DFT-PBE run on α-GeTe (space group R3m), +2% biaxial strain parallel to (0001), zero out-of-plane strain finished: E_strained − E_unstrained = 7.126 meV/atom, half-trace of the in-plane stress tensor (compression negative) = 1.899 GPa
DFT-PBE run on tungsten titanium carbide (WTi4C5) (space group R-3m), +2.4% [0001] uniaxial strain finished: near-Fermi-level density of states (DOS, window half-width ≈ 0.2 eV) = 0.224 states/eV per atom, E_strained − E_unstrained = 7.990 meV/atom, uniaxial stress σ (positive in tension) = 10.58 GPa